According to HSE, orthorhombic Al8N2P4SbAs (Fmm2, orthorhombic) (remark: doubtful: it includes the strain energy of another functional's geometry) has an energy of mixing ΔE_mix (reference states: Al4NP2Sb and Al4NP2As, both in space group Pmm2) of 5.087 meV per atom.